Simulation summary

a regular Si atom (as a self-trapping site) near the interface of SiO2 on Si3N4, 2.4 Å into the amorphous Si3N4 from interface 1, at a site bonded to 4 N / HISS (remark: one site in one model; the same calculation in HSE06 missed its lab check) / transition level above valence band of amorphous Si3N4 (0/-1) 3.93 eV